{"compound": "GaCsAs", "space_group": "P6̄m2, #187", "method": "r2SCAN", "smallest principal value of ħω_p [eV]": 1.34, "α_sol (flat surface) [%]": 63, "negative of the ratio of the real to the imaginary part of the permittivity at 555 nm": 0.00, "reflectivity at 555 nm [%]": 16, "T_vis (daylight, 10 nm thick film) [%]": 65, "polarised reflectance contrast ΔR at 555 nm [points]": 1}
{"compound": "Al₂Pt₂Y", "space_group": "I4/mmm, #139", "system": "wavelength: 633, thickness: 10", "method": "PBEsol", "smallest principal value of ħω_p [eV]": 5.16, "middle principal plasma frequency normalised by the highest": 1, "reflectivity at 633 nm [%]": 68, "negative of the ratio of the real to the imaginary part of the permittivity at 633 nm": 0.97, "L*": 82, "a* (+ red, − green)": -1}